Rh2SbTe2 in C2/m / r2SCAN+rVV10 / crystallographic density Dx: 8.84 g cm⁻³ / energy relative to competing phases: 23 meV atom⁻¹ / cohesive energy (E_coh): 4.37 eV atom⁻¹ / DOS(EF): 0.42 per eV per atom
orthorhombic Bi₂SiO₅ in Cmc2₁ / GGA-PBE / crystallographic density Dx: 7.49 g cm⁻³ / energy relative to competing phases: 17 meV atom⁻¹ / cohesive energy (E_coh): 4.97 eV atom⁻¹
orthorhombic NaGaTi₂O₆ in Amm2, NM calculation / r²SCAN / crystallographic density Dx: 3.81 g cm⁻³ / cohesive energy (E_coh): 5.82 eV atom⁻¹
monoclinic Li₂InAlSe₄ in Pc / r2SCAN+rVV10 / crystallographic density Dx: 4.01 g cm⁻³ / energy relative to competing phases: -1 meV atom⁻¹ / cohesive energy (E_coh): 3.69 eV atom⁻¹
orthorhombic Tl₂Au₄Se₃ in Pmmn / r2SCAN+rVV10 / crystallographic density Dx: 10.58 g cm⁻³ / cohesive energy (E_coh): 3.36 eV atom⁻¹
Li3IrO4 in P2/c / GGA-PBE / crystallographic density Dx: 6.15 g cm⁻³ / energy relative to competing phases: -80 meV atom⁻¹ / cohesive energy (E_coh): 4.56 eV atom⁻¹ / DOS(EF): 0.36 per eV per atom
Pb2NiPoO6 in C2/m / r2SCAN+U / crystallographic density Dx: 9.57 g cm⁻³ / energy relative to competing phases: 122 meV atom⁻¹
orthorhombic MoBr₂F₂ in Cmce / r2SCAN+rVV10 / crystallographic density Dx: 4.22 g cm⁻³ / energy relative to competing phases: 62 meV atom⁻¹ / cohesive energy (E_coh): 3.76 eV atom⁻¹
CaZn2Ge2 in I4/mmm / r2SCAN+rVV10 / crystallographic density Dx: 5.55 g cm⁻³ / energy relative to competing phases: 15 meV atom⁻¹ / cohesive energy (E_coh): 3.12 eV atom⁻¹ / DOS(EF): 0.22 per eV per atom
orthorhombic ZrNiSi in Pnma / r²SCAN / crystallographic density Dx: 6.63 g cm⁻³ / energy relative to competing phases: -36 meV atom⁻¹ / cohesive energy (E_coh): 5.94 eV atom⁻¹ / DOS(EF): 0.16 per eV per atom
tetragonal Ca₂ThMn₄Si₄ in I4/mmm / r²SCAN / crystallographic density Dx: 5.07 g cm⁻³ / energy relative to competing phases: 11 meV atom⁻¹ / cohesive energy (E_coh): 4.35 eV atom⁻¹ / DOS(EF): 0.33 per eV per atom
triclinic ordered PBr₁.₅Cl₁.₅ in P1 / r2SCAN+D4 / crystallographic density Dx: 2.73 g cm⁻³
hexagonal Au₂BeInAl in P6₃mc / r²SCAN / crystallographic density Dx: 9.79 g cm⁻³ / energy relative to competing phases: 99 meV atom⁻¹ / cohesive energy (E_coh): 3.52 eV atom⁻¹ / DOS(EF): 0.32 per eV per atom
β-MnB₄O₇ / r²SCAN / crystallographic density Dx: 3.73 g cm⁻³ / cohesive energy (E_coh): 6.47 eV atom⁻¹
orthorhombic Eu₃GaO₆ in Cmc2₁ / r²SCAN / crystallographic density Dx: 7.33 g cm⁻³ / energy relative to competing phases: -24 meV atom⁻¹ / cohesive energy (E_coh): 5.55 eV atom⁻¹
orthorhombic V₂Pt in Cmcm / GGA-PBE / crystallographic density Dx: 11.62 g cm⁻³ / energy relative to competing phases: 110 meV atom⁻¹ / cohesive energy (E_coh): 5.80 eV atom⁻¹ / DOS(EF): 1.16 per eV per atom
hexagonal VWC₂ in P6₃/mmc / r²SCAN / crystallographic density Dx: 11.16 g cm⁻³ / energy relative to competing phases: 71 meV atom⁻¹ / cohesive energy (E_coh): 7.29 eV atom⁻¹ / DOS(EF): 0.42 per eV per atom
trigonal CaCu₂S₂ in P3̄m1 / r²SCAN / crystallographic density Dx: 4.49 g cm⁻³ / energy relative to competing phases: 17 meV atom⁻¹ / cohesive energy (E_coh): 4.26 eV atom⁻¹
monoclinic NaAg₂F₆ in C2/c / r²SCAN / crystallographic density Dx: 4.86 g cm⁻³ / energy relative to competing phases: 61 meV atom⁻¹ / cohesive energy (E_coh): 2.99 eV atom⁻¹
rhombohedral LuVO₃ in R3̄ / r²SCAN / crystallographic density Dx: 7.72 g cm⁻³ / energy relative to competing phases: 111 meV atom⁻¹ / cohesive energy (E_coh): 6.66 eV atom⁻¹
hexagonal Zr₃Ru₃SiAs₂ in P6̄2m / r²SCAN / crystallographic density Dx: 8.61 g cm⁻³ / cohesive energy (E_coh): 6.18 eV atom⁻¹ / DOS(EF): 0.57 per eV per atom
tetragonal NpON in P4/nmm / r²SCAN / crystallographic density Dx: 11.76 g cm⁻³ / energy relative to competing phases: 110 meV atom⁻¹ / cohesive energy (E_coh): 6.38 eV atom⁻¹ / DOS(EF): 0.47 per eV per atom
tetragonal LiFe₂F₆ in P4₂/mnm / r²SCAN / crystallographic density Dx: 3.92 g cm⁻³ / cohesive energy (E_coh): 4.51 eV atom⁻¹
hexagonal Ti₅NbAl₃ in P6₃/mmc / r²SCAN / crystallographic density Dx: 4.61 g cm⁻³ / energy relative to competing phases: 3 meV atom⁻¹ / cohesive energy (E_coh): 4.87 eV atom⁻¹ / DOS(EF): 0.72 per eV per atom
orthorhombic MnGeO₄ in Pnc2 / r²SCAN / crystallographic density Dx: 5.82 g cm⁻³ / energy relative to competing phases: 33 meV atom⁻¹ / cohesive energy (E_coh): 4.96 eV atom⁻¹
monoclinic Na₂Zn₄O₅ in C2/m / r²SCAN / crystallographic density Dx: 4.85 g cm⁻³ / energy relative to competing phases: 0 meV atom⁻¹ / cohesive energy (E_coh): 3.63 eV atom⁻¹
double perovskite Ca₂FeWO₆ in P2₁/c / r2SCAN+U / crystallographic density Dx: 5.85 g cm⁻³ / energy relative to competing phases: -13 meV atom⁻¹
LiNdPb6 in P4/mmm / r²SCAN / crystallographic density Dx: 10.10 g cm⁻³ / energy relative to competing phases: 3 meV atom⁻¹ / DOS(EF): 0.33 per eV per atom
monoclinic NbI₄ in Cc / r2SCAN+rVV10 / crystallographic density Dx: 5.57 g cm⁻³ / energy relative to competing phases: 43 meV atom⁻¹ / cohesive energy (E_coh): 3.05 eV atom⁻¹; vs measured: NbI4 (orthorhombic, Cmc21): density 5.6 g/cm³ (298 K)
triclinic Re₃S₄Br in P1̄ / r2SCAN+rVV10 / crystallographic density Dx: 7.40 g cm⁻³ / energy relative to competing phases: 9 meV atom⁻¹ / cohesive energy (E_coh): 5.36 eV atom⁻¹
KSnBr3 in R3c / r2SCAN+rVV10 / crystallographic density Dx: 3.64 g cm⁻³ / energy relative to competing phases: 37 meV atom⁻¹ / cohesive energy (E_coh): 3.04 eV atom⁻¹
Hg3ZnTe2Cl4 in P63mc / r2SCAN+rVV10 / crystallographic density Dx: 5.54 g cm⁻³ / energy relative to competing phases: 28 meV atom⁻¹ / cohesive energy (E_coh): 2.20 eV atom⁻¹